Simulation summary

HfO2 in Pca21, vacancy of Hf next to interstitial H by HSE06 (remark: the host may rearrange around v_Hf–H_i(+2); a lower state of v_Hf–H_i(+2) may be missing; the host may rearrange around v_Hf–H_i(+1)) => (2+/+) CTL above the VBM 0.58 eV, (2+/+) CTL below the CBM 5.51 eV
angelellite (Fe4O3(AsO4)2) in P-1, (001) surface, ending in O over FeO, from the bulk band edges by r²SCAN+U => ionisation energy 6.93 eV
monoclinic zinc tungstate, (011) surface plane, terminated by O over Zn by r2SCAN => isotropic part of the surface stress tensor (positive for tension) 0.4 N/m
Bi₂Se₂S in Pnma, Se monovacancy, 4c site (0.22, 0.25, 0.3), most favorable growth conditions for this defect by r²SCAN+rVV10 with HSE06 band edges (remark: further charges may be stable) => charge-state +2 formation energy (EF at the VB maximum) -1.30 eV, charge-state 0 formation energy (EF at the VB maximum) 1.26 eV
breithauptite (nickel antimonide), (101̄0) surface plane, terminated by Sb over 2 Ni by r2SCAN => work function φ 4.68 eV
La₆WO₁₂ in R3̄, Mg-for-La substitution by r²SCAN with HSE06 band edges => (2+/+) CTL above the VBM 0.71 eV, (2+/+) CTL below the CBM 3.86 eV, (+/−) CTL above the VBM 1.31 eV, (+/−) CTL below the CBM 3.26 eV
Ta3AlC2 in P63/mmc, (10-10) surface, ending in C (out of TaC) over Ta (out of TaC) and TaAl by r2SCAN => isotropic part of the surface stress tensor (positive for tension) 1.2 N/m
Ba6Fe8S15 in I4/m, (100) surface, ending in half a plane of Ba over 2 S, from the bulk band edges by r2SCAN => ionisation energy 4.22 eV
alpha-quartz silica in P3₂21, F-for-O substitution paired with a C-for-O substitution by PBE0 (remark: C_O–F_O(0) has rearranged away from the named sites; C_O–F_O(-1) has rearranged away from the named sites) => (0/−) CTL above the VBM 4.84 eV
sapphire (alumina), Cu at an interstitial site paired with a Ca-for-Al substitution by HSE06 (remark: Ca_Al–Cu_i(+3) may not be converged; shallow levels aren't counted) => most positive stable net charge 3 e
AgIn₅Se₈ in P4̄2m, Se on the In site, 4m site at (0, 0.5, 0.25) by r²SCAN+rVV10 with HSE06 band edges => emission FWHM at 300 K for hole capture in charge state -1 0.30 eV
ZB gallium arsenide, C-for-As substitution paired with a C-for-As substitution by HSE06 => E_bind ((C_As-C_As)′′ formed from C_As′ + C_As′, positive means attraction) -0.49 eV
Sc₅Sb₄Te in I4/m, (100) surface plane, terminated by a half layer of ScTe over ScSb by r²SCAN+rVV10 => surface relaxation Δz of the outer Sc atoms (relative to the slab center, outward positive) -0.31 angstrom, surface relaxation Δz of the outer Te atoms (relative to the slab center, outward positive) 0.14 angstrom
InGaO₃ in R3̄, N-for-O substitution by r²SCAN with HSE06 band edges (remark: further charges may be stable) => emission FWHM at 300 K for hole capture in charge state -1 0.58 eV
TiCrP in P6̄2m, (101̄0) surface plane, terminated by Ti over P by r2SCAN => local moment on the chromium atoms nearest the surface 2.65 Bohr magnetons
BaZn₂Si₂O₇ in Cmcm, Ni-for-Zn substitution, optimal growth conditions for forming the defect by r²SCAN with HSE06 band edges => formation energy with the Fermi level at midgap 0.56 eV
Sr13Al6Si8O in C2/m, Al and Si on each other's sites, charge: 0 by r2SCAN => site-exchange energy for two neighboring atoms 0.30 eV
SrIr₂P₂ in P3₂21 by r2SCAN => ΔEf -1.04 eV/atom
alpha-silicon nitride, P-for-N substitution, 6c position, (x, y, z) = (0.0, 0.69, 0.04) by DD-RSH-CAM (remark: further charges may be stable) => (+/0) CTL above the VBM 1.66 eV, (+/0) CTL below the CBM 5.64 eV, (0/2−) CTL above the VBM 5.72 eV, (0/2−) CTL below the CBM 1.57 eV, (2−/4−) CTL above the VBM 7.19 eV, (2−/4−) CTL below the CBM 0.10 eV
CuAu-I ordered InGaAs₂ in P4̄m2, As monovacancy paired with a Be-for-Ga substitution, ordered mixed crystal by HSE06 => E_bind (p-type limit, EF = Ev, positive means attraction) 0.68 eV, E_bind (EF = Ev + Eg/2, positive means attraction) 0.59 eV, E_bind (n-type limit, EF = Ec, positive means attraction) 0.59 eV, E_bind (neutral pair from neutral constituents, positive means attraction) 1.22 eV
monoclinic zirconia, Sr-for-Zr substitution paired with a C-for-O substitution by HSE06 => E_bind (n-type limit, EF = Ec, positive means attraction) -1.45 eV
C₁₀H₁₃O₁₁Pr in P1̄, (100) surface plane, terminated by H (out of CH₂O₂) over H (out of 3 H), 2 O, a half layer of O, 2 H (out of 3 H), H, CHO₂ (out of CH₂O₂) and O, from the bulk band edges by HSE06 (remark: 4f levels left out) => EA 3.21 eV
SrCa₅Cd₃ in P6₃/mcm, neutral Sr monovacancy, Sr-rich chemical potentials by r2SCAN (remark: Another defect let the crystal relax to a form that is 10 meV per atom lower, so the crystal may be unstable, though in a metal so small a gain may come from the sampling of k-points) => E_f 0.23 eV
Pd₅InSe in P4/mmm, (101) surface plane, terminated by Pd over Pd and Pd and, on the other side, terminated by Pd over Pd and InSe by r2SCAN => mean E_surf 1.14 J m-2, directionally averaged mean tensile surface stress f 0.1 N/m